DFT results

TiMoAl4 (C2/m), (001) facet, 18.1 Å thick layer by EAM (force field) -> surface energy 1.5 J/m2
orthorhombic BaI2, (001) facet, 21.7 Å thick layer by DFT (PBE) -> surface energy 0.1 J/m2
B11 TiCu, (001) facet, 11.7 Å thick layer by DFT (PBE) (remark: doubtful: it includes the strain energy of another functional's geometry) -> surface energy 2.5 J/m2
WC-type ZrS (P-6m2), (11-20) facet, 8.6 Å thick layer by PET-OMat-S (machine-learned potential) -> surface energy 1.3 J/m2
InGaAlAs3 (P3m1), (11-20) facet, 4.2 Å thick layer by MACE-MPA-0 (machine-learned potential) -> surface energy 0.5 J/m2
PdNiSi2 (Pmn21), (010) facet, 16.1 Å thick layer by DFT (PBEsol) -> surface energy 1.9 J/m2
ordered Ta0.5Nb0.5P2 (Cm), (010) facet, 4.9 Å thick layer by DFT (PBEsol) -> surface energy 2.2 J/m2
chalcopyrite AgInSe2 (I-42d), (110) facet, 6.4 Å thick layer by DFT (PBEsol) -> surface energy 0.3 J/m2
Cu2Al3 (P-3m1), (10-10) facet, 10.8 Å thick layer by MACE-MPA-0 (machine-learned potential) -> surface energy 1.3 J/m2
ordered Ge0.5Si0.5O2 (Cmmm), (100) facet, 9.2 Å thick layer by rSCAN (remark: doubtful: it includes the strain energy of another functional's geometry) -> surface energy 1.5 J/m2
β-Ga2O3 (C2/m), (001) surface, 5.7 Å film by SevenNet-l3i5 (machine-learned potential) -> surface energy 0.7 J/m2
wurtzite AlN (P63mc), (10-10) surface, 5.4 Å film by SevenNet-0 (machine-learned potential) -> surface energy 1.9 J/m2
rock-salt ScN (Fm-3m), (110) facet, 9.6 Å thick layer by SevenNet-l3i5 (machine-learned potential) -> surface energy 2.5 J/m2
α-GeTe (R3m), (11-20) facet, 8.3 Å thick layer by MACE-MPA-0 (machine-learned potential) -> surface energy 0.2 J/m2
ZrPtGe2 (Pmn21), (100) facet, 8.2 Å thick layer by SCAN (remark: doubtful: it includes the strain energy of another functional's geometry) -> surface energy 1.4 J/m2
S (Cmmm), (001) facet, 10.3 Å thick layer by SevenNet-l3i5 (machine-learned potential) -> surface energy -0.3 J/m2
Re2Cr (P-3m1), (0001) facet, 6.6 Å thick layer by MACE-MPA-0 (machine-learned potential) -> surface energy 2.2 J/m2
Al2CS (P3m1), (11-20) surface, 5.2 Å film by PET-MAD-S 1.6+D3(BJ) (machine-learned potential) -> surface energy 1.5 J/m2
RuNiAl2 (P4/mmm), (110) facet, 8.4 Å thick layer by DFT (PBE) (remark: doubtful: it includes the strain energy of another functional's geometry) -> surface energy 1.9 J/m2
TiMoN (I-4m2), (100) facet, 6.3 Å thick layer by MACE-MPA-0 (machine-learned potential) -> surface energy 2.0 J/m2
CuNbO3 (C2/m), (100) facet, 5.1 Å thick layer by MACE-MPA-0 (machine-learned potential) -> surface energy 0.3 J/m2
TiGeO4 (Pmn21), (100) facet, 8.7 Å thick layer by rigid-ion Morse (force field) -> surface energy 2.2 J/m2
Pd2AgSn2 (P3m1), (11-20) surface, 6.7 Å film by DFT (PBEsol) -> surface energy 1.0 J/m2
rock-salt HfN, (001) facet, 13.5 Å thick layer by DFT (LDA) -> surface energy 1.9 J/m2
NbSn2 (Fddd), (010) facet, 7.4 Å thick layer by DFT (r2SCAN) (remark: doubtful: it includes the strain energy of another functional's geometry) -> surface energy 1.2 J/m2
FeNiB2 (P21/m), (010) facet, 6.0 Å thick layer by PET-OMat-S (machine-learned potential) -> surface energy 2.8 J/m2
Ga (Cmce), (010) surface, 7.7 Å film by MS2 (remark: doubtful: it includes the strain energy of another functional's geometry) -> surface energy 0.9 J/m2; vs expt.: Ga (Cmce): mean surface energy 0.77 J/m² (293 K)
NiPt (R-3m), (11-20) facet, 5.3 Å thick layer by DFT (LDA) -> surface energy 2.6 J/m2
face-centered cubic Ru, (311) facet, 11.5 Å thick layer by PET-MAD-S 1.6 (machine-learned potential) -> surface energy 3.0 J/m2
Ga2AlPAs2 (I-4m2), (100) facet, 5.9 Å thick layer by DFT (PBE) (remark: doubtful: it includes the strain energy of another functional's geometry) -> surface energy 0.7 J/m2
NbMo2 (P-3m1), (0001) surface, 5.6 Å film by PET-OMAD-S (machine-learned potential) -> surface energy 3.2 J/m2
Pb3Se2Te (P21/m), (010) facet, 6.6 Å thick layer by PET-MAD-S 1.6 (machine-learned potential) -> surface energy 0.5 J/m2